First-principles data

| compound | space group | system | method | remark | result |
|---|---|---|---|---|---|
| CdAl2 | I4/mmm, #139 | (100) surface plane, 6.1 Å film | PBE | - | specific surface energy 0.69 J/m² |
| WTa3O8 | Cmmm | - | PET-OMat-S (machine-learned potential) | - | volume per atom 12.2 A^3/atom |
| CoMnCaP2 | I-4m2, #119 | (100) surface plane, 3.8 Å film | PW91 | doubtful | work function 4.02 eV |
| tetragonal cesium superoxide | - | (100) surface plane, 4.5 Å film | r2SCAN | doubtful: it includes the strain energy of another functional's geometry | specific surface energy 0.22 J/m² |
| B4 magnesium sulfide | - | (10-10) surface plane, 10.5 Å film | WC | doubtful: it includes the strain energy of another functional's geometry | specific surface energy 0.65 J/m² |
| NiPd | R-3m, #166 | (10-10) surface plane, 4.6 Å film | PBEsol | - | average distance from each atom to its closest neighbor 2.427 Å; vertical distance between the film's topmost and bottommost nuclei 3.450 Å; minimum nearest-neighbour distance 2.362 Å |
| Ga3Te2Se | C2/m | sheet, 2 layers | HSE06@PBE | - | E_vac − E_CBM 3.50 eV |
| M-type lutetium tantalate | C2/c, #15 | neutral vacant O site (Va_O) (4-fold site), 24-atom cell | PBEsol | - | computed largest energy gap near the Fermi level 2.324 eV; computed E_LUMO − E_HOMO 1.132 eV |
| corundum vanadium sesquioxide | R-3c, #167 | F incorporated on the O sublattice (F_O), 1 in 24 | HSE06 | - | net μ_spin per cell 29 Bohr magnetons; maximum local spin moment 1.610 Bohr magnetons |
| ReMoW2Se8 | Pmm2, #25 | P incorporated on the Se sublattice (P_Se) (site 1 of 4), 1 in 16 | rev-vdW-DF2 | doubtful: the cells may differ in a second way, such as a distortion that only some of them made, so their differences needn't come from the stated change | substitution energy 0.66 eV |
| W2Ta | - | (001) thin film, about 14 Å thick ({110} on the underlying cubic axes) | PBEsol | - | work function 4.89 eV |
| GaAl3N3P | P3m1 | (11-20) surface, 5.0 Å film | PBE | - | specific surface energy 1.11 J/m² |
| Al3NiPt | P3m1, #156 | (11-20) surface plane, 8.3 Å film | MACE-MPA-0 (machine-learned potential) | - | specific surface energy 1.40 J/m² |
| CuPt-ordered In0.5Ga0.5Sb | - | (11-20) surface plane, 6.6 Å film | LDA | - | work function 4.83 eV |
| 3R-copper indium oxide | - | (11-20) surface plane, 8.4 Å film | PBE | - | average distance from each atom to its closest neighbor 1.917 Å; vertical distance between the film's topmost and bottommost nuclei 6.700 Å; minimum nearest-neighbour distance 1.825 Å |
| Cu | Fm-3m | (311) surface, 8.5 Å film | LDA | - | average distance from each atom to its closest neighbor 2.428 Å; vertical distance between the film's topmost and bottommost nuclei 7.234 Å; minimum nearest-neighbour distance 2.410 Å |